Computed values

interstitial N$_2$ in a-InGaZnO with In:Ga:Zn = 2:1:1 | hybrid DFT (HSE06) (remark: a learned potential made the glass; not checked against measurements; a lower hop is often missed; one hop doesn't show how mobile it is) | standard deviation over sites beside voids of the lowest single-hop barrier (charge 0, N2 moves to another place): 1.27 eV
amorphous Ga-Zn-O (Ga:Zn = 1:5) containing one interstitial O$_2$ molecule | DFT (r2SCAN) (remark: a learned potential made the glass; not checked against measurements; it may sooner change its charge at most sites; a lower hop is often missed; one hop doesn't show how mobile it is) | standard deviation over sites beside voids of the lowest single-hop barrier (charge 0, O2 moves to another place): 0.38 eV
interstitial molecular H$_2$ in amorphous In$_2$O$_3$ | DD-PBE0 (remark: a learned potential made the glass; not checked against measurements) | standard deviation over sites beside voids of the lowest single-hop barrier (charge 0, H2 moves to another place): 0.33 eV
amorphous In-Zn-O (In:Zn = 1:1) containing one interstitial N$_2$ molecule | DFT (r2SCAN) (remark: a learned potential made the glass; not checked against measurements; a lower hop is often missed; one hop doesn't show how mobile it is) | standard deviation over sites beside voids of the lowest single-hop barrier (charge 0, N2 moves to another place): 0.72 eV